DFT results

- CN adsorbed on α-cristobalite SiO2(101) with 4.9 single silanols per nm², coverage 0.61 per nm², intact: r²SCAN+rVV10 (remark: this method missed its lab check; at best metastable, as a reacted form is lower in r2SCAN+rVV10) adsorption energy (negative if bound) -0.61 eV
- WCl₅ adsorbed on a β-Si₃N₄(0001) surface terminated with 6.0 NH₂ nm⁻² and 6.0 NH nm⁻², not dissociated, surface concentration 0.67E14 cm-2: rev-vdW-DF2//r²SCAN+rVV10 (remark: not checked against measurements) adsorption energy (negative if bound) -1.39 eV
- MgCp2 adsorbed on θ-TaN(0001), with a full layer of NH in the places of the next N, coverage 1.12 per nm², intact: vdW-DF2 (remark: not checked against measurements; an idealized termination) adsorption energy (negative if bound) -0.50 eV
- ClF₃ on Si(100)-(2×1) with each dimer atom capped by a single Cl, not dissociated, surface concentration 0.85E14 cm-2: HSE06-D3//r²SCAN+rVV10 (remark: not checked against measurements; at best metastable, as a reacted form is lower in r2SCAN+rVV10) adsorption energy (negative if bound) -0.18 eV
- SiH₂Cl₂/Si₀.₅Ge₀.₅(100) adsorption system, clean p(2×2) substrate with buckled dimers, not dissociated, surface concentration 0.82E14 cm-2: r²SCAN+rVV10 (remark: this method missed its lab check; one random arrangement of the alloy; at best metastable, as a reacted form is lower in r2SCAN+rVV10) adsorption energy (negative if bound) -0.45 eV
- GeH₄ adsorbed on OH-terminated amorphous HfO₂ (6.7 OH nm⁻²), not dissociated, surface concentration 0.84E14 cm-2: ωB97M-V//r²SCAN+rVV10 (remark: not checked against measurements; one small patch, and a learned potential made the glass) adsorption energy (negative if bound) -0.46 eV
- TiF₄ adsorbed on OH-terminated amorphous Al₂O₃ (7.2 OH nm⁻²), not dissociated, surface concentration 0.90E14 cm-2: rev-vdW-DF2//r²SCAN+rVV10 (remark: not checked against measurements; partly dissociated, with a bond stretched by over 18%; one small patch, and a learned potential made the glass; the surface is metastable, as it has a lower form; a bond of the surface opens) adsorption energy (negative if bound) -1.40 eV
- acetylacetone (enol) adsorbed on bare anatase TiO2(101), not dissociated, surface concentration 0.86E14 cm-2: RPA@PBEsol//r²SCAN+rVV10 adsorption energy (negative if bound) -1.09 eV
- Al(C₂H₅)F₂ surface species on an Al₃Ti(110) slab with aluminum termination: RPBE//rev-vdW-DF2 (remark: the same calculation in rev-vdW-DF2 missed its lab check) adsorption energy E_ads (negative = bound) -1.14 eV, ΔE_form (ref. Al(s), CH₄(g), HF(g), H₂(g)) -2.08 eV
- H2O adsorbed on Rh(111) precovered with 9.9 CO per nm², 1.01 nm² cell: optB88-vdW//rev-vdW-DF2 (remark: the same calculation in rev-vdW-DF2 missed its lab check on clean surfaces) adsorption energy E_ads (negative = bound) -0.81 eV, shift in adsorption energy vs. the clean surface (positive if weaker) -0.29 eV
- HCHO adsorbed on bare Mo(110), coverage 0.89 per nm², intact: RPBE (remark: the same calculation in r2SCAN+rVV10 missed its lab check) adsorption energy (negative if bound) -1.60 eV
- Si₂Cl₆ on the Si-terminated IrSi(011) surface (axes b < a < c): RPBE//rev-vdW-DF2 (remark: the same calculation in rev-vdW-DF2 missed its lab check) adsorption energy E_ads (negative = bound) 0.40 eV, formation energy relative to HCl(g), SiH₄(g) and H₂(g) -3.61 eV
- adsorbed NO on Ir(111): r²SCAN+rVV10//rev-vdW-DF2 (remark: the same calculation in rev-vdW-DF2 missed its lab check) adsorption energy E_ads (negative = bound) -2.26 eV, formation energy relative to NH₃(g), H₂O(g) and H₂(g) 2.20 eV
- CoCp(CO)2 adsorbed on Co(0001): rev-vdW-DF2 (remark: this method missed its lab check) adsorption energy E_ads (negative = bound) -2.57 eV, ΔE_form (ref. Co(s), CH₄(g), H₂O(g), H₂(g)) 7.18 eV
- TaF5 adsorbed on hydroxylated monoclinic ZrO2(-111), with 4.5 bridging OH per nm², coverage 0.75 per nm², intact: HSE06-D3//r²SCAN+rVV10 (remark: not checked against measurements; counts from the monomer, though the vapour can be largely dimers; a bond of the surface opens) adsorption energy (negative if bound) -3.86 eV
- C₂H₂ adsorbed on the Ni/Si termination of NiSi(111): RPBE//rev-vdW-DF2 (remark: the same calculation in rev-vdW-DF2 missed its lab check) adsorption energy E_ads (negative = bound) -2.24 eV, formation energy relative to CH₄(g) and H₂(g) 2.30 eV